According to HSE, neutral Va(Sc) in scandium gallium aluminum nitride (ScGa2AlN4) (Cmmm) (32-atom simulation cell) has a calculated width of the largest electronic gap close to EF of 1.433 eV and a calculated highest occupied to lowest unoccupied eigenvalue gap of 0.000 eV.
At the revPBE0 level, Sc(Mo) in scheelite-type strontium molybdate (1 of 4 replaced) shows a calculated width of the largest electronic gap close to EF of 2.363 eV, a calculated highest occupied to lowest unoccupied eigenvalue gap of 1.686 eV, a net spin magnetic moment per cell of 3 μB and a maximum spin magnetic moment on a single atom of 0.605 μB.
At the r2SCAN+D4 level, Cs(K) in ordered K0.5Na0.5C (Pnma) (1 of 8 replaced) shows a calculated width of the largest electronic gap close to EF of 4.338 eV and a calculated highest occupied to lowest unoccupied eigenvalue gap of 4.338 eV.
At the HSE level, N substituting for O (site 2 of 4) in Ba2Sc2O5 (C2/c) (1 in 20) shows a calculated width of the largest electronic gap close to EF of 2.322 eV, a calculated highest occupied to lowest unoccupied eigenvalue gap of 2.322 eV, a net spin magnetic moment per cell of 1 μB and a maximum spin magnetic moment on a single atom of 0.733 μB.
At the optB88-vdW level, Y(Ca) in ordered Ba0.5Ca0.5S (P6_3/mmc) (1 of 8 replaced) shows a calculated width of the largest electronic gap close to EF of 1.952 eV and a calculated highest occupied to lowest unoccupied eigenvalue gap of 0.000 eV.
At the HSE level, lithium neptunium oxide (Li4NpO5) (I4/m) (remark: doubtful) shows a calculated width of the largest electronic gap close to EF of 3.884 eV.
According to HSE, Al4NP3 (R3m) has a calculated width of the largest electronic gap close to EF of 1.237 eV and a calculated highest occupied to lowest unoccupied eigenvalue gap of 1.237 eV.
According to HSE, Ge(As) (site 1 of 3) in Ga7BAs4Sb4 (Amm2) (12.5% Ge doping) has a calculated width of the largest electronic gap close to EF of 0.572 eV and a calculated highest occupied to lowest unoccupied eigenvalue gap of 0.000 eV.